DFT results

At the WC level, L12 Ni3In (+1.2% [001] uniaxial strain) shows a density of states within about 0.2 eV of the Fermi level of 1.031 states/eV per atom, a mean Fermi velocity of 2.306 10⁵ m/s, a spin polarisation near the Fermi level of -47.61 % and a largest spin moment on one atom of 0.258 μB. At the DD-r²SCANH level, GaAl4P5 [Imm2, no. 44] shows a theoretical band gap of 2.51 eV.